[r2SCAN+rVV10] α-cristobalite SiO2 (101) with a trimethylsiloxy grafting density of 2.4 nm⁻² and a surface OH density of 2.4 nm⁻², C atom (bonded to 2 H, C and Al; C-C 1.53 Å, C-Al 1.98 Å) of intact adsorbed AlEt3, 0.61 nm⁻² coverage (remark: one of several forms of this termination): C-H bond distance = 1.10 Å, height z (z = 0 at the top heavy atom of the adsorbate-free surface) = -1.5 Å